{"compound": "double perovskite La2MgGeO6", "system": "Ta replacing La (Ta(La)), 1 in 6", "method": "r2SCAN", "remark": "doubtful", "energy of substitution [eV]": 4.7}
{"compound": "W3Ti2N5", "space_group": "#187", "system": "O replacing N (O(N)) (site 2 of 3), 1 in 20", "method": "r2SCAN", "energy of substitution [eV]": -0.5}